According to HISS, the point defect Ir(i) in beta-silicon nitride (spin state with total moment 1 μB for defect charge -2 and 0 μB for defect charge -3, metastable form of the defect at charge -2) (remark: one charge is never the lowest (negative U); such values missed their lab check) has an emission FWHM at 0 K for electron capture in charge state -2 of 0.55 eV.

At the DD-r2SCAN level, Fe(i)–Zn(Si) in Si (silicon) (net magnetization 4 μB (q = 0), 3 μB (q = -1)) (remark: such values missed their lab check) shows an emission FWHM at 0 K for electron capture in charge state 0 of 0.10 eV and a free-to-bound emission linewidth at 0 K (hole capture in charge state -1) of 0.09 eV.

At the HISS level, the point defect C(O) in beta-gallium(III) oxide (space group C2/m, monoclinic) (oxygen site having 3 gallium neighbours, mean distance 1.87 Å, excess of spin-up over spin-down worth 0 μB at charge +2 and 1 μB at charge +1, charge +2 relaxed to a metastable form) (remark: one charge is never the lowest (negative U); a lower electronic state was found; such values missed their lab check) shows an emission FWHM at 0 K for electron capture in charge state +2 of 0.62 eV.

According to HSE, the point defect Ga(Hf) in HfZrO4 (HZO) (space group Pc, monoclinic) (net magnetization 0 μB (q = -1), 1 μB (q = -2)) (remark: one charge is never the lowest (negative U); the host also self-traps holes; such values missed their lab check) has a free-to-bound emission linewidth at 0 K (hole capture in charge state -2) of 0.52 eV.

According to HSE, the point defect As(O) in α-quartz silica (space group P3221, trigonal) (spin state with total moment 1 μB for defect charge +2 and 0 μB for defect charge +1, metastable form of the defect at charge +2) (remark: the spin is unsure; a lower state was found; such values missed their lab check) has an emission FWHM at 0 K for electron capture in charge state +2 of 0.57 eV.

At the HISS level, the point defect P(O) in alpha-aluminum oxide (spin state with total moment 1 μB for defect charge +2 and 0 μB for defect charge +1, metastable form of the defect at charge +1) (remark: one charge is never the lowest (negative U); such values missed their lab check) shows an emission FWHM at 0 K for electron capture in charge state +2 of 0.75 eV and a free-to-bound emission linewidth at 0 K (hole capture in charge state +1) of 0.67 eV.

According to HISS, the point defect Ti(Ga) in GaAs (gallium arsenide) (net magnetization 1 μB (q = 0), 2 μB (q = -1)) (remark: such values missed their lab check) has an emission FWHM at 0 K for electron capture in charge state 0 of 0.11 eV and a free-to-bound emission linewidth at 0 K (hole capture in charge state -1) of 0.12 eV.

According to DD-r2SCAN, the point defect Re(Si) in 4H-silicon carbide (space group P63mc, hexagonal) (at the k site of Si, total magnetic moment 1 μ_B for q = +2 and 2 μ_B for q = +1) (remark: such values missed their lab check) has an emission FWHM at 0 K for electron capture in charge state +2 of 0.41 eV.

According to HISS, the point defect Ru(i) in monoclinic hafnia (net magnetization 2 μB (q = +2), 1 μB (q = +1)) (remark: the spin is unsure; the host also self-traps holes; such values missed their lab check) has a free-to-bound emission linewidth at 0 K (hole capture in charge state +1) of 0.53 eV.

According to HISS, Bi on Ge's site next to a vacancy of Ge in diamond-cubic Ge (space group Fd-3m) (net spin 1 μB at charge -2 and 0 μB at charge -3) (remark: such values missed their lab check) has an emission FWHM at 0 K for electron capture in charge state -2 of 0.09 eV and a free-to-bound emission linewidth at 0 K (hole capture in charge state -3) of 0.05 eV.

At the r²SCAN level, the point defect C(i) in AlN (aluminum nitride) (spin state with total moment 1 μB for defect charge -1 and 0 μB for defect charge -2, metastable form of the defect at charge -1) (remark: such values missed their lab check) shows a free-to-bound emission linewidth at 0 K (hole capture in charge state -2) of 0.58 eV.

At the DD-r2SCAN level, the point defect F(i) in monoclinic zirconium dioxide (space group P21/c, monoclinic) (spin state with total moment 1 μB for defect charge 0 and 0 μB for defect charge -1, metastable form of the defect at charge 0) (remark: such values missed their lab check) shows an emission FWHM at 0 K for electron capture in charge state 0 of 0.66 eV.

At the DD-r2SCAN level, the point defect V(B) in cubic boron arsenide (space group F-43m, cubic) (net magnetization 3 μB (q = 0), 2 μB (q = -1)) (remark: the spin is unsure; such values missed their lab check) shows an emission FWHM at 0 K for electron capture in charge state 0 of 0.12 eV and a free-to-bound emission linewidth at 0 K (hole capture in charge state -1) of 0.14 eV.

According to r²SCAN, the point defect Au(Ga) in GaN (gallium nitride) (net magnetization 1 μB (q = -1), 0 μB (q = -2)) (remark: such values missed their lab check) has a free-to-bound emission linewidth at 0 K (hole capture in charge state -2) of 0.33 eV.

According to DD-r2SCAN, the point defect O(i) in InGaZnO4 (IGZO) (space group P2/m, monoclinic) (cation-ordered cell, M = 1 μB at charge -1, M = 0 μB at charge -2) (remark: one charge is never the lowest (negative U); such values missed their lab check) has a free-to-bound emission linewidth at 0 K (hole capture in charge state -2) of 0.41 eV.

According to r²SCAN, V(C)–Ge(C) in C (carbon) (space group Fd-3m, cubic) (net magnetization 2 μB (q = 0), 1 μB (q = -1)) (remark: such values missed their lab check) has an emission FWHM at 0 K for electron capture in charge state 0 of 0.11 eV and a free-to-bound emission linewidth at 0 K (hole capture in charge state -1) of 0.16 eV.